Computed values

| Formula | Symmetry | System | Method | Result |
|---|---|---|---|---|
| Al2O15Ti7 | C2/m | - | r2SCAN | μ_0M_s 0.15 T; spin polarization of the density of states at the Fermi level 89 % |
| (110) D03 Cu3Sn surface | - | top layer Cu3Sn, then Cu3Sn | r2SCAN | isotropic part of the surface stress tensor (positive for tension) 2.6 N/m |